a-GaZnO (Ga:Zn = 5:1), Ga atom (with a share of the trapped electrons; neighbours O at 1.88, 1.95 and 1.97 Å; nearest metal Ga at 2.41 Å; 2.88 Å from the defect) at interstitial H (charge -1; as a hydroxyl; nearest metals Ga at 2.5 Å, Zn at 2.5 Å, Ga at 2.6 Å, Ga at 2.7 Å and Ga at 2.9 Å) / r2SCAN ΔSCF (remark: not checked against measurements; a learned potential made the glass; metals trap two of the electrons; without the cell's charged background, about 0.2 eV higher per unit of positive charge) / Ga 2p core-level binding energy shift relative to the Ga average in the defect-free film -0.40 eV